DFT results

Calculations on SrCuMnGe2 (F222) (ordered variant in F222) with PET-OMat-S (machine-learned potential) (remark: not the ground state) yield a heat of formation of -0.33 eV/atom.

With DFT (PBEsol), we obtain for V3FeAl2C2 (P3m1) a D(E) averaged from about 0.2 eV below to about 0.2 eV above EF of 0.537 states/eV per atom, a DOS spin polarization near EF of -12.72 % and a highest spin magnetic moment among all atomic sites of 1.391 Bohr magnetons.

With DFT (r2SCAN), we obtain for Mo2TaS6 (C2/m) (remark: doubtful: it includes the strain energy of another functional's geometry) a heat of formation of -0.97 eV/atom.

Calculations on AgTlO2 (R-3m) (under biaxial strain of +3.6% in the (11-20) plane) with DFT-LDA yield a D(E) averaged from about 0.2 eV below to about 0.2 eV above EF of 0.221 states/eV per atom, a mean magnitude of the group velocity on the Fermi surface of 2.482 10⁵ m/s, an elastic strain energy of 23.89 meV per atom and an average in-plane normal stress (+ tensile, − compressive) of 6.710 GPa.

Calculations on InGaB2As4 (P1) with SevenNet-0+D3(BJ) (machine-learned potential) yield a volume per atom of 18.3 A^3/atom.

With MS0, we obtain for AuSnSb (P-43m) a volume per atom of 25.1 A^3/atom.

With M06-SX, we obtain for C2F6Zn (P21/c) (at 2 GPa) a calculated Eg^dir of 6.579 eV.

Calculations on Rb2Au6SnSi (R3m) with TASK yield a strong-absorption onset (α = 10 μm⁻¹) of 0.981 eV, a reflectivity R(λ = 589 nm) of 43.96 %, a real part of the complex refractive index at 589 nm of 2.709, an optical constant k at λ = 589 nm of 2.362, a real part of the complex refractive index at 193 nm of 1.138 and an optical constant k at λ = 193 nm of 1.493.

Calculations on NbCo4Pt (F-43m) (under biaxial strain of -1.5% in the (001) plane) with DFT (r2SCAN) yield a D(E) averaged from about 0.2 eV below to about 0.2 eV above EF of 1.041 states/eV per atom, a DOS spin polarization near EF of -64.29 % and a highest spin magnetic moment among all atomic sites of 1.868 Bohr magnetons.

Calculations on W2Cu5Pt7Au2 (I-42m) with PET-OMat-S (machine-learned potential) yield a heat of formation of -0.07 eV/atom.

Calculations on Pt3Te2 (R32) (under biaxial strain of +1.5% in the (11-20) plane) with DFT (PBEsol) yield a D(E) averaged from about 0.2 eV below to about 0.2 eV above EF of 0.314 states/eV per atom, an elastic strain energy of 4.588 meV per atom and an average in-plane normal stress (+ tensile, − compressive) of 2.355 GPa.

With DD-PBE0, we obtain for Na2MnSnSe4 (I-4) a net spin moment of 0.00 μB/atom.

With SCAN+rVV10, we obtain for C2N2Te2Se (Pnma) (P = 1 GPa) a calculated Eg^dir of 1.243 eV.

Calculations on Ba2IrCoCd4 (Amm2) with SevenNet-l3i5 (machine-learned potential) yield a GH of 13.93 GPa, an aggregate Young's modulus Y (VRH) of 36.55 GPa, a Poisson's ratio (Voigt–Reuss–Hill average) of 0.312, a longitudinal sound speed in the polycrystalline material of 2.594 km/s, a shear sound speed (polycrystalline) of 1.357 km/s and an elastic Debye temperature θD of 151.1 K.

Calculations on PbZrN2 (I-42d) with PET-MAD-S 1.6 (machine-learned potential) yield a wavenumber of the lowest-lying optical phonon at the Brillouin zone centre (negative if imaginary) of -101.8 cm⁻¹.

With hybrid DFT (HSE06), we obtain for In3Al2As3Sb2 (Imm2) a calculated Eg^dir of 0.825 eV and a median optical transition energy of 4.185 eV.